DFT results

Ba$_{3}$Si$_{2}$O$_{7}$ [P2$_{1}$/c] was studied in DFT (r2SCAN), where its static k value equals 9.4.
Within DFT (r2SCAN), CdAl$_{2}$O$_{4}$ [Pnma] is found to have a static k value of 12.8.
BeSiN$_{2}$ [Pmc2$_{1}$] was studied in hybrid DFT (HSE06), where its static k value equals 8.3.
BaPaTaO$_{6}$ [P312] was studied in DFT (r2SCAN), where its static k value equals 18.0.